First-principles data

beta-gallium(II) sulfide (under +3.6% shear between [1-100] and [0001]) was studied in r2SCAN+D3(BJ), where its lowest optical-branch frequency at the BZ center (negative for an imaginary mode) equals 18.02 cm⁻¹.